DFT results

| crystal | system | theory | ⟨d(P–Ga)⟩ over 4 Ga neighbors of the defect P [Å] | total spin magnetic moment [μ_B] |
|---|---|---|---|---|
| GaN | P(N)–V(N) pair, Cs-symmetric defect, net charge +3 | r2SCAN | 2.216 | 0 |